Calculations on GeSbCl [P2/m] with r2SCAN+rVV10 yield a minimum Ge–Cl interatomic distance of 2.21 Å and a minimum Ge–Sb interatomic distance of 2.67 Å. With r²SCAN, we obtain for monoclinic ThRb4O4 [C2/m] a minimum Th–O interatomic distance of 2.29 Å and a minimum Rb–O interatomic distance of 2.67 Å. With r²SCAN, we obtain for monoclinic TmTl2KF6 [P2_1/c] a minimum Tm–F interatomic distance of 2.13 Å, a minimum K–F interatomic distance of 2.60 Å and a minimum Tl–F interatomic distance of 2.73 Å. Calculations on triclinic HgPbTl2I6 [P1] with r2SCAN+rVV10 yield a minimum Hg–I interatomic distance of 2.82 Å, a minimum Pb–I interatomic distance of 3.02 Å and a minimum Tl–I interatomic distance of 3.41 Å. With r²SCAN, we obtain for tetragonal GaPt2YGe [P4/nmm] a minimum Pt–Ge interatomic distance of 2.39 Å, a minimum Pt–Ga interatomic distance of 2.53 Å and a minimum Y–Pt interatomic distance of 3.18 Å. Calculations on rhombohedral KBaYB2O6 [R3m] with r²SCAN yield a minimum B–O interatomic distance of 1.38 Å, a minimum Y–O interatomic distance of 2.24 Å, a minimum K–O interatomic distance of 2.79 Å and a minimum Ba–O interatomic distance of 2.85 Å. With r²SCAN, we obtain for monoclinic Pt8IrV2 [C2/m] a minimum V–Pt interatomic distance of 2.65 Å, a nearest-neighbour Pt–Pt distance of 2.68 Å and a minimum Ir–Pt interatomic distance of 2.74 Å. Calculations on Fe2Rh5Zn [I4/mmm] with r²SCAN yield a minimum Fe–Rh interatomic distance of 2.56 Å, a nearest-neighbour Rh–Rh distance of 2.70 Å and a minimum Rh–Zn interatomic distance of 2.70 Å.